wurtzite zinc(II) oxide (space group P63mc), Ag-for-Zn substitution paired with an O monovacancy, charge 0, spin 1/2, about Cs symmetry, nucleus: Zn with 3 O at 1.94 to 1.95 Å, 2.77 Å from the atom with the most spin, mean of 2 alike by r2SCAN on HSE06 geometries (remark: this charge is never the stable one; the isotropic part lacks core polarization) => isotropic hyperfine coupling constant of ⁶⁷Zn 63.6 MHz, axial component (A∥ − A_iso)/2 of the ⁶⁷Zn hyperfine tensor 6.17 MHz